Formula; Symmetry; System; Theory; Remark; Result
YNiP2; I-4m2; (100) surface, 3.8 Å film; PBEsol; -; D(E) averaged from about 0.2 eV below to about 0.2 eV above EF 0.436 states/eV per atom
Sc3PtZn3Si2; P-62m; (10-10) surface, 16.9 Å film; PBEsol; -; D(E) averaged from about 0.2 eV below to about 0.2 eV above EF 0.408 states/eV per atom
SrLaCu2Sb2(11-20); P-3m1; 8.8 Å film; r²SCAN+SOC; -; D(E) averaged from about 0.2 eV below to about 0.2 eV above EF 0.303 states/eV per atom
Zr2MnRh; -; thin (110)-oriented layer, about 11 Å thick; r²SCAN; -; "D(E) averaged from about 0.2 eV below to about 0.2 eV above EF 0.729 states/eV per atom; DOS spin polarization near EF -27.27 %; largest local magnetic moment (spin contribution) 3.505 μ_B"
NbAu; P4/mmm; -; r²SCAN; -; "D(E) averaged from about 0.2 eV below to about 0.2 eV above EF 0.750 states/eV per atom; Fermi velocity averaged over the Fermi surface 5.932 10⁵ m/s"
Sc5SeS5(010); P-1; 10.9 Å film; WC; -; D(E) averaged from about 0.2 eV below to about 0.2 eV above EF 0.492 states/eV per atom
Hf3Zr2Mn(100); Cmmm; 7.3 Å film; TM; -; D(E) averaged from about 0.2 eV below to about 0.2 eV above EF 1.568 states/eV per atom
Sc2ZrIn; I-4m2; -; LDA; -; "D(E) averaged from about 0.2 eV below to about 0.2 eV above EF 1.298 states/eV per atom; Fermi velocity averaged over the Fermi surface 1.820 10⁵ m/s"
In2AlTe4(101); I-42m; 11.3 Å film; TM; -; D(E) averaged from about 0.2 eV below to about 0.2 eV above EF 0.354 states/eV per atom
IrGa2O6; Pnnm; (010) surface, 10.3 Å film; HSE06; -; D(E) averaged from about 0.2 eV below to about 0.2 eV above EF 0.216 states/eV per atom
Sc4Ga2O; -; thin (100)-oriented layer, about 8 Å thick (on the ordered crystal's own axes), with Al for the outermost Sc; HSE06; -; D(E) averaged from about 0.2 eV below to about 0.2 eV above EF 0.498 states/eV per atom
Nb2VSe4; C2/m; -; r²SCAN; not the ground state; "D(E) averaged from about 0.2 eV below to about 0.2 eV above EF 0.398 states/eV per atom; DOS spin polarization near EF 45.66 %; largest local magnetic moment (spin contribution) 2.244 μ_B"
V2Se3; C2/m; ultrathin sheet, 1 layer; rVV10; doubtful: the average over energy may be far from the value at the Fermi level itself, and can even change the other way; D(E) averaged from about 0.2 eV below to about 0.2 eV above EF 0.509 states/eV per atom
lacunar spinel Ti4GaS8(001); -; 4.9 Å film; LDA; -; D(E) averaged from about 0.2 eV below to about 0.2 eV above EF 0.873 states/eV per atom
Sr2NiCu; R3m; -; WC; -; "D(E) averaged from about 0.2 eV below to about 0.2 eV above EF 0.721 states/eV per atom; Fermi velocity averaged over the Fermi surface 3.990 10⁵ m/s"
ordered Sr0.5Ca0.5AuSn(11-20); P-3m1; 4.8 Å film; LDA; -; D(E) averaged from about 0.2 eV below to about 0.2 eV above EF 0.465 states/eV per atom